DFT results

r2SCAN gives a sheet of MnBi2Se4 an electron affinity of 4.54 eV.
LDA gives a sheet of Ga2TeSe (+2% uniaxial strain in its plane, at right angles to a shortest lattice vector, other dimensions held) (remark: doubtful) an electron affinity of 4.72 eV.
revPBE predicts that a 2D sheet of Cl2 Pb1 has an electron affinity of 4.01 eV.
r²SCAN+rVV10 gives a sheet of In4Te2SeS (+1.5% uniaxial strain along a shortest lattice vector) (remark: doubtful) an electron affinity of 4.29 eV.
HSE06@PBE gives a 2D sheet of Mo1 O8 W3 an electron affinity of 4.71 eV.
PBE predicts that a 2D sheet of As1 Bi1 Se2 Te1 (remark: doubtful) has an electron affinity of 4.95 eV.
RPBE predicts that a sheet of TiSnS4 has an electron affinity of 6.21 eV.
revPBE+SOC gives a sheet of WSTe (remark: doubtful) an electron affinity of 4.44 eV.
HSE06 predicts that a 2D sheet of Bi1 Br6 V1 (uniaxial Δa/a0 = +2%, with a the shortest lattice vector) has an electron affinity of 5.12 eV.
PBE predicts that a sheet of GeBiSbTe4 (+1% uniaxial strain in its plane, at right angles to a shortest lattice vector) has an electron affinity of 4.25 eV.
PBEsol gives a 2D sheet of Hg1 Pb1 Se2 (remark: doubtful) an electron affinity of 5.36 eV.
PBEsol gives a sheet of PbSc2Te4 an electron affinity of 4.62 eV.